DFT results

| compound | case | functional | remark | result |
|---|---|---|---|---|
| amorphous Al2O3 surface with 7.2 F atoms per nm² | reaction HfCl4 → HfCl3* + Cl*, 1.11 nm² supercell, gas pressure 10 Pa | transition-state theory on r2SCAN+rVV10 | this method missed its lab check on sticking probabilities; an unconfirmed saddle; includes a rearrangement of the surface; one patch of a glass that a learned potential made; the slab has a lower form; with estimated vibrations | Arrhenius activation energy of the reaction from the adsorbed state (250 °C) 0.18 eV; log10 of the prefactor of the reaction from the adsorbed state in s⁻¹ (250 °C) 13.4; log10 of the rate constant of the reaction from the adsorbed state in s⁻¹ (250 °C) 11.7 |
| distorted bare cubic TaN(100) surface | inhibitor layer of pyridine (bound by pyridine → C5H4N* + ½ H2), surface cell area 1.54 nm² | rev-vdW-DF2//r2SCAN+rVV10 | r2SCAN+rVV10 missed its lab check on layers' densities and losses; its electronic state is in doubt; r2SCAN+rVV10's magnetism here may be an artefact | reaction energy per added molecule (from 0 to 0.6 per nm²) -1.81 eV |
| clean TiN(100) surface | reaction [C6H6O3P]* + Ru(tmm)(CO)3 → [C6H6O3P]Ru(tmm)(CO)2* + CO (Ru(tmm)(CO)3 = tricarbonyl(trimethylenemethane)ruthenium) at a full inhibitor layer of phenylphosphonic acid (bound by PhPO3H2 → PC6H6O3* + ½ H2; 4.5 per nm²), less one molecule per cell,, surface cell area 1.78 nm² | optB88-vdW//r2SCAN+rVV10 | not checked against measurements | reaction energy (from the separated reactants to the adsorbed products) 1.98 eV; reaction energy (from the separated reactants to the separated products) 1.99 eV |
| amorphous HfO2 surface with 6.7 F atoms per nm² | reaction [C6H6N]H* + Ru(EtCp)2 → [C6H6N]Ru(EtCp)* + EtCpH (Ru(EtCp)2 = bis(ethylcyclopentadienyl)ruthenium) at a full inhibitor layer of aniline (bound by aniline → aniline*; 3.3 per nm²), less one molecule per cell,, 1.19 nm² supercell, gas pressure 10 Pa | transition-state theory on ωB97M-V//r2SCAN+rVV10 | not checked against measurements; one patch of a glass that a learned potential made; other bonds change too; the slab has a lower form; with estimated vibrations | Arrhenius activation energy of desorption of the gaseous product (250 °C) 0.85 eV; log10 of the rate constant of desorption of the gaseous product in s⁻¹ (250 °C) 10.1 |
| bare Cu(111) surface | reaction [C4H7O2]* + HfCl4 → Cl* + [C4H7O2]HfCl3* at a full inhibitor layer of butanoic acid (bound by nPrCOOH → C4H7O2* + ½ H2; 6.1 per nm²), less one molecule per cell,, surface cell area 1.48 nm² | rev-vdW-DF2//r2SCAN+rVV10 | not checked against measurements | reaction energy (from the separated reactants to the adsorbed products) -1.09 eV |
| Cu2O(100) with 5.6 μ-OH/nm² (a copper native-oxide model) bearing the O-MoOF3* product of O-H* + MoOF4 → O-MoOF3* + HF | reaction MoOF3* + H2 → MoHF3(OH)*, surface cell area 1.43 nm² | r2SCAN+rVV10 | the precursor's own reaction is doubtful | length of the new H-O bond in the product 0.96 Å; length of the new Mo-H bond in the product 1.72 Å |
| bare Mo(110) surface | (tert-butylimido)tris(dimethylamido)tantalum adsorbed on a full inhibitor layer of butanethiol (bound by BuSH → C4H9S* + ½ H2; 5.9 per nm²), surface cell area 1.54 nm² | r2SCAN+rVV10 | - | shortest distance from the molecule's H to an inhibitor's H 2.16 Å; height of the precursor's Ta above the undisturbed layer's top heavy atom 4.3 Å; net Bader charge of the adsorbed molecule 0.01 e |
| amorphous WO3 with 4.1 OH per nm² (a model of tungsten's native oxide), carrying the product of O-H* + Mo(cht)(CO)3 → O-Mo(CO)3(cht·H)* | reaction Mo(CO)3(cht·H)* + H2 → MoH(CO)3* + cht·H2, surface cell area 1.46 nm² | HSE06-D3(BJ)//r2SCAN+rVV10 | not checked against measurements; one patch of a glass that a learned potential made; other bonds change too; the precursor's own reaction is doubtful | reaction energy (from the separated reactants to the adsorbed products) -0.32 eV; reaction energy (from the separated reactants to the separated products) 0.65 eV; desorption energy of the gaseous product 0.97 eV |